DFT results

Formula; Symmetry; Functional; Theoretical E_g [eV]
CoNi5; P-62m; r²SCAN; 0.00